DFT results

When Ba₂NbSnO₆ (Fm3̄m) is calculated with HSE (remark: doubtful: it includes the strain energy of another functional's geometry), the enthalpy of mixing ΔH_mix from the Pm3̄m end members BaSnO₃ and BaNbO₃ is 75.96 meV atom⁻¹.